r²SCAN+rVV10 predicts that BeCN2 (Pmmn) has a density of 2.28 g/cm³ and a cohesive energy of 5.83 eV/atom.

r2SCAN meta-GGA gives orthorhombic molybdenum trioxide a density of 4.60 g/cm³, an energy above competing phases of 28 meV/atom and a cohesive energy of 5.58 eV/atom. Measurements on it find a density of 4.7 g/cm³ (298 K) and a cohesive energy of 2136 kJ/mol (orthorhombic, atomization energy at 0 K).

r²SCAN+rVV10 predicts that Ba₂ClCuO₂ (R3̄m) has a density of 4.56 g/cm³, an energy above competing phases of -11 meV/atom and a cohesive energy of 4.98 eV/atom.

r2SCAN meta-GGA predicts that H₂LiV (C2/m) has a density of 3.22 g/cm³, a cohesive energy of 2.97 eV/atom and a states at Fermi level of 0.20 per eV per atom.

r²SCAN+rVV10 gives AuSe₂Tl (P4/mbm) a density of 8.72 g/cm³, an energy above competing phases of -16 meV/atom, a cohesive energy of 3.14 eV/atom and a states at Fermi level of 0.06 per eV per atom.

r2SCAN meta-GGA gives Cs₂PbSn₃Sr (Pmn2₁) a density of 5.03 g/cm³, an energy above competing phases of 68 meV/atom and a cohesive energy of 2.68 eV/atom.

r2SCAN meta-GGA gives Np₂O₆Tl (P4bm) a density of 8.28 g/cm³ and a cohesive energy of 5.85 eV/atom.

r²SCAN+rVV10 gives As₂Sn₂Sr (R3̄m) a density of 5.73 g/cm³, an energy above competing phases of -36 meV/atom, a cohesive energy of 3.65 eV/atom and a states at Fermi level of 0.016 per eV per atom.